{"formula": "O vacancy near the interface between amorphous HfO2 and monolayer WSe2, HfO2 on top", "case": "6.3 Å deep in the a-HfO2 layer measured from interface 2, bonded to 3 Hf", "xc": "HSE06+D3(BJ)", "remark": "one site in one model; one charge is only metastable; the defect moves or rebonds away from this site; not converged with the cell's size; a lower structure may be missing; this method missed its lab check", "(+2/+1) charge transition level above the VBM of monolayer WSe2 [eV]": 4.01, "transition level below conduction band of monolayer WSe2 (+2/+1) [eV]": -2.26, "thermodynamic transition level ε(+2/+1) relative to the valence band maximum of amorphous HfO2 [eV]": 6.32, "(+2/+1) charge transition level below the CBM of amorphous HfO2 [eV]": -0.77}